DFT results

Si(111), with one H on each top Si atom, then modified (H replaced by Br: 0.9 per nm²), recoil ejection of SiBr from the surface, kick along the outward normal to the group SiBr as a whole, which has 3 Si-Si bonds to the surface and whose Si lies 2.26 Å below the highest atom, 1.15 nm² cell at 0 K, one trajectory after a recoil of 18.78 eV; r2SCAN molecular dynamics; mag. moment on the SiBr (atomic spheres, 9.09 fs) 0.00 Bohr magnetons; mag. moment on the SiBr (atomic spheres, 18.56 fs) 0.00 Bohr magnetons; mag. moment on the SiBr (atomic spheres, 28.31 fs) 0.00 Bohr magnetons; mag. moment on the SiBr (atomic spheres, 38.43 fs) 0.22 Bohr magnetons; mag. moment on the SiBr (atomic spheres, 50.73 fs) 0.14 Bohr magnetons; mag. moment on the SiBr (atomic spheres, 61.79 fs) 0.16 Bohr magnetons